DFT results

formula	case	theory	vertical displacement of SiH at 74.69 fs [Å]	vertical displacement of SiH at 94.27 fs [Å]	vertical displacement of SiH at 114.07 fs [Å]	vertical displacement of SiH at 131.67 fs [Å]
p(2×2)-reconstructed Si(100) slab (initially adsorbate-free, tilted dimers) with H added at a surface density of 1.7 nm⁻²	recoil ejection of SiH from the surface, single 9.505 eV recoil event, entire SiH fragment knocked perpendicularly away from the surface, initially held by 3 Si–Si bonds with its Si atom 1.38 Å lower than the highest atom, lateral cell area 1.18 nm², 0 K	r2SCAN molecular dynamics	3.50	4.03	4.55	5.01